SnAuLa [F-43m]; r²SCAN; average phonon frequency: 99 cm-1; T_D derived from the average phonon frequency: 190 K; largest frequency gap in the phonon band structure: 13 cm-1; zero-point energy (ZPE): 18.4 meV atom⁻¹; specific heat at constant volume at 298 K: 0.161 J g⁻¹ K⁻¹
Cr₂CuAgO₄ [P-6m2]; HSE06; optical dielectric constant: 5.73; RI: 2.39; birefringence δ: 0.193; optical reflectivity at photon energies below E_g: 0.169; electronic part of the polarisability (α_el): 13.4 Å³ per formula unit
Al₂EuS₄ [Cccm]; r²SCAN; net spin moment: 1.00 μB/atom
β-VAgO₃ [Cm]; r2SCAN with spin–orbit coupling (remark: The holes are so heavy that they may hop rather than move in bands, which the calculation assumes); intrinsic Seebeck coefficient at 900 K: -319 μV K⁻¹
Pt₂Mo [Immm]; PBEsol with spin–orbit coupling; electron-phonon resistivity at 300 K: 17.0 μΩ·cm
ZnMgLa₂S₅ [Cmc2₁], free carriers (electrons); HSE06 with spin–orbit coupling; absolute Seebeck coefficient S(T = 300 K) at doping level N = 1e+18 cm⁻³: -442 μV K⁻¹; absolute Seebeck coefficient S(T = 300 K) at doping level N = 1e+19 cm⁻³: -247 μV K⁻¹; absolute Seebeck coefficient S(T = 300 K) at doping level N = 1e+20 cm⁻³: -86 μV K⁻¹
WOF₃ [P2₁2₁2₁]; r2SCAN+U and HSE06; highest polar LO phonon frequency: 927 cm-1
Sc₂S₃ [P-3m1]; r2SCAN+rVV10; high-frequency edge of the phonon DOS: 412 cm-1; highest long-wavelength LO phonon frequency ω_LO: 412 cm-1; average phonon frequency: 231 cm-1; T_D derived from the average phonon frequency: 443 K; largest frequency gap in the phonon band structure: 0 cm-1; zero-point energy (ZPE): 42.9 meV atom⁻¹
Ta [Im-3m]; r²SCAN; electron-phonon resistivity at 300 K: 14.0 μΩ·cm [measured: resistivity 12.45 μΩ cm (293 K)]
BiCeOS₂ [P4/nmm]; r2SCAN+rVV10; mean atomic volume: 21.7 Å³/atom
CuCo2(PO4)2 [P-1]; r2SCAN+U; specific heat at constant volume at 298 K: 0.585 J g⁻¹ K⁻¹
MgBa₂H₆ [P-3m1]; r²SCAN; u_rms,∥c(Ba, 298 K): 0.092 angstrom; rms displacement of Ba perpendicular to c at 298 K: 0.096 angstrom; u_rms,∥c(Mg, 298 K): 0.117 angstrom; rms displacement of Mg perpendicular to c at 298 K: 0.089 angstrom; u_rms,∥c(H, 298 K): 0.162 angstrom; rms displacement of H perpendicular to c at 298 K: 0.165 angstrom
MoNa₃O₃N [Pmn2₁]; r²SCAN (remark: signs depend on the cell's orientation); Pockels coefficient r33: -3.39 pm/V; Pockels coefficient r23: -0.84 pm/V; Pockels coefficient r42: -0.69 pm/V; Pockels coefficient r13: -0.55 pm/V; Pockels coefficient r51: -0.49 pm/V
TiIn₂O₅ [Pnma]; r²SCAN; mean coefficient of linear thermal expansion at 1000 K: 8.2 ×10⁻⁶ K⁻¹; mean coefficient of linear thermal expansion at 1300 K: 8.3 ×10⁻⁶ K⁻¹
Cu₂Mg₂Ba₃Sb₄ [P-3m1]; r2SCAN+rVV10; high-frequency edge of the phonon DOS: 278 cm-1; highest long-wavelength LO phonon frequency ω_LO: 266 cm-1; average phonon frequency: 122 cm-1; T_D derived from the average phonon frequency: 234 K; largest frequency gap in the phonon band structure: 41 cm-1; zero-point energy (ZPE): 22.6 meV atom⁻¹
Ni₂ThH₂ [P6/mmm]; r²SCAN; energy of the highest-frequency phonon mode: 130 meV